DFT results

Experimentally, BiAsO4 (rooseveltite, P21/c) has a density of 7.01 g/cm³.
Q: What does vdW-DF-cx give for BiAsO4 (Cmcm)?
A: The density is 6.62 g/cm³ and the energy above competing phases is 30 meV/atom.